Simulation summary

monoclinic ZrO2, defect pair of Y on the Zr site and La on the Zr site, charge -1, spin 1/2, about C1 symmetry, nucleus: Zr with 7 O at 2.05 to 2.25 Å, 3.07 Å from the atom with the most spin
functional: DD-PBE0 on HSE06 geometries
remark: this charge is never the stable one
quadrupole coupling eQVzz/h of ⁹¹Zr: -18.2 MHz
net spin on the atom (in its Voronoi cell): -0.005 electrons